DFT results

Crystal, Space group, System, Method, Remark, Result
V-Ru compound V₇Ru, #139, "(1 0 0)-oriented surface, 8.4 Å thick layer", DFT (r2SCAN), -, vacuum work function 4.77 eV
Mg-Zn-Al compound Mg₂Zn₃Al, #166, "V_Mg× defect, cell size N_atoms = 24", DFT (PBEsol), -, "near-Fermi-level density of states (DOS, window half-width ≈ 0.4 eV) 0.319 states/eV per atom"
Mg2Cd2ZnS3Se2, Cm, -, PET-OMAD-S (machine-learned potential), -, B0 56 GPa
ZrSc₃N₄ (zirconium scandium nitride), #221, "V_N× defect (next to 4 Sc and 2 Zr), relative to the pure elements, supercell of 32 atoms", SevenNet-l3i5 (machine-learned potential), -, formation energy 4.10 eV
FrY₂F₇ (francium yttrium fluoride), #65, "S_F defect (site 2 of 3), 1 out of 21", DD-PBE0, -, calculated HOMO-LUMO energy gap ΔEHL 4.910 eV; total spin moment ms of the cell 1 μ_B; largest on-site spin moment 0.758 μ_B
AgAu3Al4O8, Imm2, -, SevenNet-l3i5 (machine-learned potential), -, E_form -1.92 eV per atom
Bi₂Sb₄Se₄Te₅, #1, "V_Sb× defect (site 2 of 4), relative to the pure elements, supercell of 30 atoms", DFT-LDA, doubtful: it includes the strain energy of another functional's geometry, formation energy 1.99 eV
L12 TiPd₃, -, "Ru_Ti defect, 1 out of 8", PBEsol+DMFT, -, maximum PM-phase persistent d-shell moment 2.066 μ_B; largest instantaneous d-electron local moment 2.323 μ_B
Ca₂YAgSe₄ (calcium yttrium silver selenide), #10, "Br_Se defect (next to 2 Ag, 3 Ca and 1 Y), 1 out of 16", optB86b-vdW, doubtful, total spin moment ms of the cell 0.298 μ_B; largest on-site spin moment 0.039 μ_B
Cd8SeTe7, Fmm2, "Sb substituting for Te (site 1 of 3), 14.3% Sb", DFT (r2SCAN), -, a-axis lattice constant 9.113 Å; unit-cell edge length b 18.48 Å; unit cell dimension c 13.02 Å; mean dopant-site bond length (CN = 4) 2.775 Å; relative change in mean atomic volume -0.377 %
Ca4SiGeO8, Cmmm, -, rigid-ion Morse (force field), -, VRH shear modulus G 78.52 GPa; VRH-averaged elastic modulus E 204.0 GPa; ω_max(Γ) of the simulation cell 976.3 cm-1; Ca₂SiO₄–Ca₂GeO₄ mixing energy (I4/mmm endmembers as reference) 0.072 meV per atom; Voigt-Reuss-Hill Poisson ratio ν_VRH 0.299; longitudinal wave speed cL in a polycrystal 8.210 km/s
HfZr4MoN6, P3m1, "W substituting for Zr (site 1 of 4), 1 in 16", DFT (r2SCAN), -, "near-Fermi-level density of states (DOS, window half-width ≈ 0.4 eV) 0.327 states/eV per atom"